Computed values

With rev-vdW-DF2, we obtain for the reaction Hf(NH2)(Cp)* → HfCp(NH)* + H* on Hf/N-terminated HfN(100) (remark: the barrier may be too low, as DFT didn't follow the whole path) a N-H distance in the transition state (breaking bond) of 1.40 Å, a magnitude of the transition state's imaginary frequency (rigid slab) of 1322 cm-1, a net Bader charge on the adsorbate in the transition state of -0.30 e and a zero-point correction to the forward barrier of -0.15 eV.
Calculations on aqueous-phase scission of the scandium–oxygen bond in ScCl2(H2O)-OSc(OH)2(H2O) (a molecular model for Sc2O3) by HF (3 additional explicit waters, etchant concentration 1 mol/L, via initial coordination of the entering group to the metal) with B3LYP-D4/C-PCM (remark: this method missed its lab check; the metal has fewer neighbors than in many solids, so may react far more easily than its film; the metal may hold too few waters; ωB97M-V's barriers on metals are below measured ones; forms with a further bridge, which can be much lower, were left out) yield a Gibbs energy rise at 25 °C (between the two points that set ωB97M-V's barrier) of 51.8 kJ/mol.
With HSE06 ΔSCF on r2SCAN+rVV10 geometries, we obtain for an I atom (in I3Si; bonded to Si, and to Hf of the surface) of reacted SiI4 (split into I3Si (on Hf and O) and I (on Hf)) on hydroxylated monoclinic HfO2(-111), with 2.3 terminal OH and 2.3 bridging OH per nm² (coverage 0.76 per nm²) (remark: its lab check passed, but had no case like this; other products may be lower) a core-level I 3d5/2 binding energy (from the vacuum level of the adsorbate-free surface, calibrated to one measured line) of 625.71 eV.
With DFT (r2SCAN), we obtain for magnesium- and zirconium-codoped wurtzite Al0.75Sc0.25N, with 4.17% and 4.17% of cation sites occupied, respectively (fully relaxed, one Al32Sc12Zr2Mg2N48 SQS, uniform switching through the layered hexagonal (P6_3/mmc) structure) (remark: not checked against measurements) a switching barrier of 98.2 meV per formula unit, an energy of the reversed state relative to the start, with the dopants left in place of 11.7 meV per formula unit and a spontaneous polarization (half the charge switched along c) of 112.0 μC/cm².
Calculations on an interstitial gold atom in rhombohedral perovskite lanthanum aluminum oxide with hybrid DFT (HSE06) (remark: the guest may have taken a host atom's site) yield a distance from the Au atom to its nearest neighbour, Al (charge -1) of 2.32 Å.
With hybrid DFT (HSE06), we obtain for a sulfur dopant on an oxygen site in α-quartz germanium oxide (P3_121, No. 152) (overall spin moment 1 μB when the defect charge is +1, 0 μB when it is 0) (remark: the same atoms are lower as another defect; such barriers missed their lab check, and real ones can be far lower) a classical capture barrier from the configuration-coordinate curves (electron capture at charge +1) of 2.22 eV, a Marcus capture barrier (electron capture at charge +1) of 2.36 eV, a classical capture barrier from the configuration-coordinate curves (hole capture at charge 0) of 0.13 eV and a Marcus capture barrier (hole capture at charge 0) of 0.09 eV.
Calculations on a Zn atom (bonded to 3 O and 1 H; to 4 O without the defect; 1.63 Å from the defect) at an O vacancy holding one H (charge -1; as H on metal; the missing O was bonded to 3 Zn; nearest metals Zn at 1.7 Å, Zn at 1.7 Å, Zn at 2.8 Å, Zn at 3.1 Å and In at 3.1 Å) in a-In-Zn-O (cation ratio In:Zn = 1:2) with DFT (r2SCAN) (remark: not checked against measurements; a learned potential made the glass; it may ionize in a larger cell; metals trap two of the electrons, and in HSE06 such forms are almost never as stable as charge +1; includes a lasting rearrangement of the glass; without the cell's charged background, about 0.2 eV higher per unit of positive charge; with the core hole its sign may differ) yield an initial-state Zn 1s binding-energy shift (relative to its element's mean in the defect-free film) of 0.33 eV and an initial-state Zn 1s binding-energy shift (relative to the same atom without the defect) of 0.17 eV.
Calculations on interstitial-type O defect near the boundary of non-crystalline HfO2 on non-crystalline Al2O3 (1.9 Å into the amorphous Al2O3 from interface 1, bonded to 1 Al + 2 Hf at charge +2, bonded to 2 Al + 1 Hf at charge -2, Fermi level at the VBM of amorphous HfO2, against O2 molecules) with hybrid DFT (HSE06) (remark: one site in one model; not checked against measurements) yield a formation energy (charge 0) of 0.32 eV.